Simulation summary

| compound | system | functional | remark | result |
|---|---|---|---|---|
| amorphous Al2O3 with a surface fluorine density of 7.2 nm⁻² | C atom (bonded to 3 H and Si; C-Si 1.87 Å) of intact adsorbed SiMe2(NMe2)2, coverage 0.90 per nm² | HSE06 ΔSCF on r2SCAN+rVV10 geometries | not checked against measurements; one small patch, and a learned potential made the glass; the surface is metastable, as it has a lower form | core-level C 1s binding-energy shift (relative to C bonded to 3 H and Si in gaseous SiMe2(NMe2)2) 2.19 eV |
| HfO2(-111) (monoclinic, clean surface) | C atom (in C5H7O2; bonded to 3 H and C; one of 2 alike) of reacted acetylacetone (enol) (split into C5H7O2 (on Hf) and H (on O)), coverage 0.76 per nm² | r2SCAN ΔSCF on r2SCAN+rVV10 geometries | not checked against measurements; other products may be lower | core-level C 1s binding-energy shift (relative to C bonded to 3 H and C in gaseous Hacac, a mean over 2 such atoms) -0.79 eV; initial-state part of the C 1s shift (relative to C bonded to 3 H and C in gaseous Hacac, a mean over 2 such atoms) 0.40 eV; final-state (screening) part of the C 1s shift (relative to C bonded to 3 H and C in gaseous Hacac, a mean over 2 such atoms) -1.19 eV |
| chlorine-passivated Si(100)-2×1 surface with a single Cl on every dimer atom | C atom (in CH3; bonded to 3 H, and to Si of the surface) of reacted Hf(MeCp)2Me(OMe) (split into C13H17ClHfO (with Cl from the slab, with no bond to the surface) and CH3 (on Si)), coverage 0.42 per nm² | r2SCAN ΔSCF on r2SCAN+rVV10 geometries | not checked against measurements; other products may be lower | core-level C 1s binding-energy shift (relative to C bonded to 3 H and Hf in gaseous Hf(MeCp)2Me(OMe)) 0.79 eV; initial-state part of the C 1s shift (relative to C bonded to 3 H and Hf in gaseous Hf(MeCp)2Me(OMe)) 2.19 eV; final-state (screening) part of the C 1s shift (relative to C bonded to 3 H and Hf in gaseous Hf(MeCp)2Me(OMe)) -1.40 eV |
| OH-terminated α-cristobalite SiO2(101) bearing 4.9 single Si–OH groups per square nanometer | C atom (in a molecule with no bond to the surface; bonded to 3 H and C) of intact adsorbed RuCpEt(CO)2, coverage 0.61 per nm² | HSE06 ΔSCF on r2SCAN+rVV10 geometries | not checked against measurements | core-level C 1s binding-energy shift (relative to C bonded to 3 H and C in gaseous RuCpEt(CO)2) 0.20 eV |
| Ru(0001), with a quarter layer of O in hcp hollows (2×2) | C atom (in C8H20N2Si; bonded to 3 H and C; C-C 1.52 Å) of reacted SiH2(NHtBu)2 (split into C8H20N2Si (on O and Ru) and 2 × H (on Ru)), coverage 0.57 per nm² | PBEsol ΔSCF on r2SCAN+rVV10 geometries | not checked against measurements; other products may be lower | core-level C 1s binding-energy shift (relative to C bonded to 3 H and C in gaseous SiH2(NHtBu)2, after adding the adsorbate-free surface's work function) -0.62 eV |
| clean β-Si3N4(0001) surface | C atom (bonded to 3 H and C; 3.5 Å above the adsorbate-free surface's top heavy atom; one of 3 alike) of intact adsorbed Si(OEt)4, coverage 0.67 per nm² | PBEsol ΔSCF on r2SCAN+rVV10 geometries | not checked against measurements; the surface is metastable, as it has a lower form; partly dissociated, with a bond stretched by over 18% | core-level C 1s binding-energy shift (relative to C bonded to 3 H and C in gaseous Si(OEt)4) 0.36 eV |
| adsorbate-free Mo(110) | C atom (bonded to H and 2 C, and to 2 Mo of the surface; one of 2 alike) of intact adsorbed CpH, coverage 0.89 per nm² | r2SCAN ΔSCF on r2SCAN+rVV10 geometries | not checked against measurements | core-level C 1s binding-energy shift (relative to C bonded to H and 2 C in gaseous CpH, C-C 1.35 to 1.49 Å, after adding the adsorbate-free surface's work function) -1.06 eV; initial-state part of the C 1s shift (relative to C bonded to H and 2 C in gaseous CpH, C-C 1.35 to 1.49 Å, after adding the adsorbate-free surface's work function) 1.88 eV; final-state (screening) part of the C 1s shift (relative to C bonded to H and 2 C in gaseous CpH, C-C 1.35 to 1.49 Å, after adding the adsorbate-free surface's work function) -2.94 eV |
| hydroxylated monoclinic ZrO2(-111) surface (4.5 bridging OH/nm²) | C atom (bonded to H and 2 C; one of 5 alike) of intact adsorbed PhSH, coverage 0.75 per nm² | r2SCAN ΔSCF on r2SCAN+rVV10 geometries | not checked against measurements; at best metastable, as a reacted form is lower | core-level C 1s binding-energy shift (relative to C bonded to H and 2 C in gaseous PhSH, a mean over 5 such atoms) -0.60 eV; initial-state part of the C 1s shift (relative to C bonded to H and 2 C in gaseous PhSH, a mean over 5 such atoms) 0.50 eV; final-state (screening) part of the C 1s shift (relative to C bonded to H and 2 C in gaseous PhSH, a mean over 5 such atoms) -1.10 eV |